DFT results

Task: estimate the PET-OMat-S (machine-learned potential) result for Al3Ga3S6Te2Se (space group Cm, no. 8).
Answer: transverse sound velocity vt of the polycrystalline aggregate 2.431 km s⁻¹ and θD from the mean sound velocity 273.4 K

Q: What does optB88-vdW give for the Ca2RhN2(001) surface (space group I4/mmm, no. 139) (thickness t = 18.4 Å)?
A: The E_surf is 1.05 J/m2.

Task: estimate the optB86b-vdW result for Ba2Ga2SnGeSb6 (space group Pm, no. 6) (remark: doubtful: it includes the strain energy of another functional's geometry).
Answer: mixing enthalpy with respect to P21/m BaGaSnSb3 and P21/m BaGaGeSb3 1.696 meV atom⁻¹

Q: What does r2SCAN+D3(BJ)-ATM+SOC give for Ba2ZnNAs (space group P21/m) (remark: doubtful: it includes the strain energy of another functional's geometry)?
A: The E_f is -0.96 eV per atom.

Task: estimate the LDA result for As at the Sn position in 4H-tin disulfide (1 in every 8 substituted) (remark: doubtful).
Answer: total magnetization of the cell 0.001 μB and largest atomic spin magnetic moment 0.000 μB

Task: estimate the r2SCAN result for Si at the Ru position in orthorhombic ruthenium diboride (6.25% Si substitution).
Answer: density of states within about 0.4 eV of the Fermi energy 0.242 states/eV per atom

Task: estimate the LDA result for a neutral Pd vacancy in Hf2Pd (space group Fd-3m) (24-atom cell, Pd-rich) (remark: doubtful: it includes the strain energy of another functional's geometry).
Answer: defect formation enthalpy ΔHf 3.38 eV

Q: What does WC give for L12 TiPd3?
A: The density of states within about 0.4 eV of the Fermi energy is 0.888 states/eV per atom.

Q: What does BLYP give for the In2GaAlS6(110) surface (space group C2/c, no. 15) (thickness t = 8.3 Å)?
A: The ionisation energy is 5.66 eV.

Task: estimate the LDA result for Ti2MoNi (space group P4/mmm).
Answer: density of states within about 0.4 eV of the Fermi energy 0.937 states/eV per atom

Task: estimate the HSE06 result for the Sr4GaBi(001) surface (space group C2/c, no. 15) (thickness t = 12.3 Å).
Answer: calculated minimum direct band gap 0.280 eV

Task: estimate the PBEsol result for the Sc4Ga2O(100) surface (space group I4/mmm, no. 139) (thickness t = 6.3 Å).
Answer: E_surf 1.44 J/m2